Calculated properties

Sc2S3 (C2/m) was studied in r2SCAN+D3(BJ), where its mean atomic volume equals 21.0 A^3/atom.